When Y on Hf's site next to Zr on Hf's site in HfO2 (space group Pca21) (charge 0, spin 1/2, about C1 symmetry, nucleus: Hf with 7 O at 2.03 to 2.25 Å, 2.25 Å from the atom with the most spin) is calculated with DD-PBE0 on HSE06 geometries (remark: the electron may be partly the host's own; the isotropic part lacks core polarization), the isotropic ¹⁷⁷Hf hyperfine coupling a is -8.84 MHz and the axial ¹⁷⁷Hf hyperfine coupling b (A∥ = a + 2b) is 0.32 MHz.